Crystal; Space group; System; Theory; Remark; Result; measured
Y₃MgC; Pm3̄m; -; MACE-MPA-0 (machine-learned potential); -; frequency of the lowest Γ-point optical mode (negative values denote imaginary frequencies) 95.12 cm^-1; -
Zr₃Ca₄O₁₀; I4/mmm; -; HISS; -; theoretical Eg 5.6 eV; -
Mg2Zn3S2Te3; Imm2; -; PBEsol; doubtful; static relative permittivity 10; -
GaB3PAs3; Cm; -; r2SCAN; -; effective mass of electrons 0.30 m₀; -
m-hafnia; -; under +4.5% shear between [100] and [010]; HSE06; -; theoretical Eg 5.7 eV; unstrained HfO2 (monoclinic, P21/c): band gap = 5.8 eV
BiInCdMg; Pmmm; -2.4% uniaxial strain parallel to [001]; MACE-MPA-0 (machine-learned potential); doubtful: it relaxed to a cell whose proportions differ from the given one's by over 8%; frequency of the lowest Γ-point optical mode (negative values denote imaginary frequencies) 25.53 cm^-1; -
KPt2As2; I4/mmm; -; r2SCAN; -; volume 23 A^3/atom; -
SnTi₃N₂; P6₃/mmc; -; HSE06; -; theoretical Eg 0.0 eV; -
AgZrTi; I4mm; -; PET-OMat-S (machine-learned potential); -; frequency of the lowest Γ-point optical mode (negative values denote imaginary frequencies) 114.6 cm^-1; -
TiHf₂Se₃Te₃; P3m1; uniaxial strain ∥ [112̄0]: +4.5%, transverse dimensions constant; rVV10; -; "near-Fermi-level density of states (DOS, window half-width ≈ 0.2 eV) 0.278 states/eV per atom; elastic strain energy 14.21 meV atom⁻¹; σ_uniaxial (tensile > 0) 3.560 GPa"; -
AlBiS₃; P2₁/m; -; PBEsol; -; "frequency of the lowest Γ-point optical mode (negative values denote imaginary frequencies) 42.61 cm^-1; mean high-frequency relative permittivity 9.090; average κL at 300 K 3.356 W/m·K; mean phonon thermal conductivity κph at 300 K, excluding phonon-isotope scattering 3.363 W/m·K; orientationally averaged refractive index in the long-wavelength limit 3.015"; -
MoWN; P4/nmm; cell parameters taken from VMoN; PBEsol; -; frequency of the lowest Γ-point optical mode (negative values denote imaginary frequencies) 112.7 cm^-1; -
CaSr₂BaS₄; P2/m; -; PBEsol; -; "transverse elastic wave velocity in the polycrystal 2.964 km s⁻¹; Debye temperature from elastic constants 326.7 K"; -
MoWSSe₃; P3m1; -; LAK; -; theoretical Eg 0.8 eV; -
10H-zinc sulphide; -; -; r2SCAN; -; "frequency of the lowest Γ-point optical mode (negative values denote imaginary frequencies) 27.82 cm^-1; mean high-frequency relative permittivity 5.422; orientationally averaged refractive index in the long-wavelength limit 2.329; optical anisotropy Δn (ne − no) 0.004"; "ZnS (ZnS type): electronic permittivity = 5.07; ZnS (phase not stated): refractive index = 2.3 (visible spectrum); ZnS (wurtzite, P63mc): size of the birefringence = 0.004 (single crystal, at 1400 nm)"
Ga₄InP₂As₃; R3m; -; HLE17; -; effective mass of electrons 0.05 m₀; -
GaAl2N2P; P3m1; -1.5% uniaxial strain along [11-20]; r2SCAN; -; "near-Fermi-level density of states (DOS, window half-width ≈ 0.2 eV) 0.063 states/eV per atom; mean ρ0 × λ over crystal directions 104.4 10⁻¹⁶ Ω m²; elastic strain energy 1.772 meV atom⁻¹; σ_uniaxial (tensile > 0) -2.732 GPa"; -
RhSrP; P6̄m2; -; r2SCAN; -; volume 21 A^3/atom; -
Rb₅HBr₃F; Cm; -; SevenNet-l3i5 (machine-learned potential); without LO-TO splitting; top zone-centre optical mode 694 cm^-1; -
Zr4As3PTe2Se2; P1; -; HSE06; -; volume 21 A^3/atom; -
Cs₃BrCl₂; Cmcm; -; PBEsol; -; volume 43 A^3/atom; -
ZnNb₄C₂S; P6̄m2; -; SevenNet-0 (machine-learned potential); -; bulk modulus B0 143 GPa; -
TiAgRbF₆; P312; cell parameters taken from KAgTiF₆; PBEsol; without LO-TO splitting; top zone-centre optical mode 586 cm^-1; -
CdPbAs2; P-4m2; on the lattice of CdSnAs2; HSE06; -; theoretical Eg 0.0 eV; -
Ba₂TlKBr₆; R3; -; rev-vdW-DF2; -; effective mass of electrons 1.51 m₀; -
Be₂Cd₂S₃Se; Pmm2; -; PET-OMat-S (machine-learned potential); -; enthalpy of formation -0.7 eV/atom; -
Cu₂Cd₂Ca₃As₄; P3̄m1; under biaxial strain of -0.75% in the (112̄0) plane; PBEsol; -; "elastic strain energy 0.931 meV atom⁻¹; average of the two in-plane principal stresses (tension taken as positive) -0.958 GPa"; -
Ga₂Pt₂LaSr; P3̄m1; -; HSE06; -; near-Fermi-level density of states (DOS, window half-width ≈ 0.2 eV) 0.483 states/eV per atom; -
Zn₃Hg₂S₂Te₃; Imm2; -2% uniaxial strain parallel to [100]; PET-MAD-S 1.6 (machine-learned potential); without LO-TO splitting; top zone-centre optical mode 277 cm^-1; -
Zn₃LaGe; I4mm; -; LDA; -; near-Fermi-level density of states (DOS, window half-width ≈ 0.2 eV) 0.265 states/eV per atom; -
magnesium cyanamide (MgCN₂); R3̄m; -3% uniaxial strain parallel to [112̄0]; GLLB-SC; -; theoretical direct band gap 6.994 eV; -
FeRbSe₂; I4̄m2; -; r2SCAN; "not the ground state; doubtful: it relaxed to a cell whose proportions differ from the given one's by over 8%"; net magnetization 1.2 μ_B/atom; -